{"compound": "Ca1 Cd1 Hf2 O6", "space_group": "No. 148", "method": "DFT (r2SCAN)", "shear elastic modulus [GPa]": 57, "tensile modulus [GPa]": 151}
{"compound": "C8 Re1 W7", "space_group": "No. 187", "method": "DFT (r2SCAN)", "formation energy [eV per atom]": -0.16}
{"compound": "P3221 SiO2(10-10) on R-3c GaF3(01-12)", "method": "r²SCAN+rVV10 with HSE06 band edges", "hole barrier from the film into the substrate [eV]": 1.95, "electron barrier from the substrate into the film [eV]": 2.05}
{"compound": "Y3GaO6(110) [Cmc2_1] on AlNbO4(20-1) [C2/m]", "method": "r²SCAN+rVV10 with HSE06 band edges", "hole barrier from the film into the substrate [eV]": 0.376, "electron barrier from the substrate into the film [eV]": 0.694}
{"compound": "BN(0001) [P6_3/mmc] on PbS(100) [Fm-3m]", "method": "r²SCAN+rVV10 with HSE06 band edges", "hole barrier from the film into the substrate [eV]": -2.28, "electron barrier from the substrate into the film [eV]": 2.80}
{"compound": "YGe(001) [Cmcm]/K2Te(110) [Fm-3m] interface", "method": "r²SCAN+rVV10", "remark": "this method failed a lab check: work of separation", "work per unit area to separate the interface into two free surfaces [J/m2]": 0.634}
{"compound": "AlP/GaAs0.3125P0.5Sb0.1875 heterojunction (substrate: GaP(001))", "method": "HSE06 with spin–orbit coupling", "electron barrier from the first layer into the second layer [eV]": 0.508, "hole barrier from the first layer into the second layer [eV]": -1.42, "theoretical band gap E_g of the first layer [eV]": 2.20, "theoretical band gap E_g of the second layer [eV]": 1.29}
{"compound": "InxGa1−xAs (x = 0.5625)/InxAl1−xAs (x = 0.25) heterojunction (substrate: In0.375Al0.625As(001))", "method": "HSE06 with spin–orbit coupling", "electron barrier from the first layer into the second layer [eV]": 0.793, "hole barrier from the first layer into the second layer [eV]": 0.433, "theoretical band gap E_g of the first layer [eV]": 0.625, "theoretical band gap E_g of the second layer [eV]": 1.85}
{"compound": "ThN(100) [Fm-3m]/Co(100) [Fm-3m] interface", "method": "r²SCAN+rVV10", "work per unit area to separate the interface into two free surfaces [J/m2]": 2.74, "shortest interfacial contact distance [angstrom]": 3.03, "contact potential across the interface [eV]": -1.66}
{"compound": "B1 C1 Nb1 Sc1", "space_group": "No. 63", "method": "DFT (r2SCAN)", "remark": "the crystal is unstable", "exothermicity of the reaction with Mg(s) [eV per Mg atom]": 0.11}
{"compound": "N3 Sn1 Ti6", "space_group": "No. 194", "method": "DFT (r2SCAN)", "atomic volume [A^3/atom]": 13.1}
{"compound": "Cu3Al(100) [Pmmn]/AlSb(111)B [F-43m] interface", "method": "r²SCAN+rVV10", "remark": "this method failed a lab check: work of separation", "work per unit area to separate the interface into two free surfaces [J/m2]": 1.51}
{"compound": "MoO2(100) [P4_2/mnm] on top of ZnS(110) [F-43m]", "method": "r²SCAN+rVV10 with HSE06 band edges", "remark": "this method failed a lab check: a barrier's change between two metals on one substrate", "n-type Schottky barrier [eV]": 2.90, "p-type Schottky barrier [eV]": 0.506}
{"compound": "Zr5Te4(110) [I4/m] on top of Ba2Bi2O5(100) [P2_1/c]", "method": "r²SCAN+rVV10 with HSE06 band edges", "remark": "this method failed a lab check: a barrier's change between two metals on one substrate", "n-type Schottky barrier [eV]": -0.0554, "p-type Schottky barrier [eV]": 2.78}
{"compound": "P41212 Ti5Si4(001) on Fm-3m MgO(100)", "method": "r²SCAN+rVV10", "remark": "this method failed a lab check: work of separation", "work per unit area to separate the interface into two free surfaces [J/m2]": 1.32}
{"compound": "1L-PtTe2/1L-PtS2", "method": "r²SCAN+rVV10 with HSE06 band edges", "remark": "this method failed a lab check: barrier for holes", "hole barrier from the bottom layer into the top layer [eV]": -2.16}